Computed values

Within r2SCAN+rVV10, rhombohedral Li₆AuTl (space group R3̄m) is found to have a bulk elastic modulus of 31 GPa.
Within r2SCAN+U, triclinic Ba₁₆Co₁₅TiO₄₈ (space group P1̄) is found to have a bulk elastic modulus of 93 GPa.